{"formula": "O at the asymmetric 61.9° grain boundary (1 -5 5)/(-7 -1 1) (Σ17) in bcc Mo", "case": "lowest arrangement found, 5.64 solute atoms per nm²", "xc": "r²SCAN", "remark": "a lower structure may exist", "min. O-Mo interatomic distance, d_min [Å]": 2.03, "Bader charge averaged over the oxygen impurity atoms [e]": -1.19, "Voronoi volume averaged over the oxygen impurity atoms [Å^3]": 11.7}